Computed values

| Compound | System | Theory | Remark | Activation energy from the adsorbed state [eV] |
|---|---|---|---|---|
| α-cristobalite SiO2(101) surface with 4.9 NH2 groups per nm² | etch step (*O)SiF3 + HF(g) + HF(g) → *OH + HF(g) + SiF4(g) (HF breaking the last Si-O back bond, with a second HF as the proton's relay; once the site has reacted with 2 HF), supercell cross-section 1.63 nm² | rev-vdW-DF2//r2SCAN+rVV10 | r2SCAN+rVV10 missed its lab check on barriers; a higher saddle may lie on the way; a lower path may exist; a proton is already shared or passed in the adsorbed state; other bonds change too; the surface is metastable, as it has a lower form | 1.87 |